Computed values

1. Pt3TiNi2Al9 (R3): DFT-PBEsol formation energy -0.6 eV/atom
2. TiTaMn (I4mm): DFT (LDA) (remark: doubtful: it includes the strain energy of another functional's geometry) formation energy -0.2 eV/atom
3. tetragonal Sc$_5$RhAg$_4$ (#123): vdW-DF3-opt1 (remark: doubtful: it includes the strain energy of another functional's geometry) formation energy -0.5 eV/atom
4. monoclinic ordered ZrTa$_2$MoSi$_{1.5}$Ge$_{0.5}$ (#5): DFT-PBEsol formation energy -0.5 eV/atom